compound; space group; case; functional; remark; result; expt.
ordered In0.6Ga0.4P0.6As0.4; No. 44; -; r2SCAN meta-GGA; -; "lattice parameter along the a axis 4.098 angstrom; unit-cell parameter b 4.098 angstrom; cell length c 29.17 angstrom; theoretical density 4.926 g/cm^3; mean NN distance 2.483 angstrom"; -
Pb2SnSe3; Pmmn; -; PET-OMat-S (machine-learned potential); -; atomic volume 29.4 Å3/atom; -
GaSb (gallium antimonide); -; -; vdW-DF3-opt2; -; calculated band gap 0.00 eV; band gap 0.75 eV (zincblende, 300 K, direct)
AlCuSeTe; No. 24; -; PET-OMAD-S (machine-learned potential); -; formation energy from the elements -0.42 eV per atom; -
ordered Co2Ge0.5Si0.5; No. 123; in the Pt4GeSi lattice; DFT (PBEsol); -; wavenumber of the lowest-lying optical phonon at the Brillouin zone centre (negative if imaginary) -53.04 cm^-1; -
ordered In0.5Ga0.5BN2; No. 160; -; r2SCAN meta-GGA; without LO-TO splitting; top zone-centre optical mode 1187 cm^-1; -
MoZr2B6; No. 191; -; DFT (PBEsol); -; "lattice parameter along the a axis 5.368 angstrom; cell length c 3.445 angstrom; theoretical density 6.631 g/cm^3; mean NN distance 2.005 angstrom"; -
HfRb2IBr5; No. 107; -; DD-RSH-CAM; -; calculated band gap 5.21 eV; -
InCuTi; No. 194; -; HSEsol; without LO-TO splitting; top zone-centre optical mode 239 cm^-1; -
K2LiSb; F-43m; -; DFT (PBEsol); -; formation energy from the elements -0.40 eV per atom; -
ordered CsLaZn0.5Cd0.5Te3; No. 38; -; DFT-LDA; doubtful: it includes the strain energy of another functional's geometry; formation energy from the elements -1.09 eV per atom; -
Ag2SiS3; No. 9; -; DFT (PBEsol); -; wavenumber of the lowest-lying optical phonon at the Brillouin zone centre (negative if imaginary) 26.90 cm^-1; -